PdB12S11O54 (P1) was studied in r2SCAN+rVV10, where its volume per atom equals 10.5 Å³ per atom. orthorhombic Pt4Th3Zn4 (Immm, #71) was studied in r2SCAN+rVV10, where its elastic shear modulus equals 23 GPa and its modulus of elasticity in tension equals 65 GPa. tetragonal AgBa23O32Sr8 (P4/mmm, #123) was studied in r2SCAN0, where its volume per atom equals 19.9 Å³ per atom. Within DD-RSH-CAM with spin-orbit coupling, orthorhombic BiMg2O4 (Pmna, #53) is found to have a theoretical Eg of 2.85 eV. A Be antisite on the Si site (Be(Si)) in monoclinic AsBePSi (Cc, #9) was studied in r2SCAN, against HSE06's band edges, where its deepest defect level measured from the nearest band edge equals 0.36 eV. Within r2SCAN, orthorhombic BaCa2O7Sn2 (Cmc21, #36) is found to have a total magnetic moment per atom of 0.00 μB/atom. Within r2SCAN+rVV10, the (013) surface of Sc6Pt5 (Immm) is found to have a specific surface energy of 1.56 J/m2. monoclinic O8Pb3Sr2 (C2/m, #12) was studied in HSE06, where its heat of formation equals -1.51 eV/atom. Within r2SCAN+rVV10, tetragonal ordered CdSn0.5Ge0.5P2 (I-4, #82) is found to have a volume per atom of 23.7 Å³ per atom. Within r2SCAN+rVV10, trigonal B4C16N16VZn (P-3m1, #164) is found to have a heat of formation of 0.15 eV/atom. Within r2SCAN, Zr2CoNi6 (C2/m) is found to have a K0 of 189 GPa. Within the study of doping limits (r2SCAN, against HSE06's band edges), trigonal HfN2Zn (P3m1, #156) is found to have an n-type Fermi-level limit below EC of 1.10 eV and an EF − EV at the p-type doping limit of 1.19 eV. Within r2SCAN, trigonal Ba8Bi15O48Ta (P312, #149) is found to have a total magnetic moment per atom of 0.00 μB/atom. Within r2SCAN, trigonal AcIPt (P-3m1, #164) is found to have a K0 of 19 GPa. Within HSE06, monoclinic N3ReSr (C2/c, #15) is found to have a theoretical Eg of 3.01 eV. Within r2SCANh, ZnSn2O5 (Cmcm) is found to have a theoretical min. direct gap of 2.81 eV, a theoretical band gap with SOC of 2.59 eV, a mass per unit volume of 6.15 g/cm³ and an energy above the convex hull of competing phases of 87 meV per atom.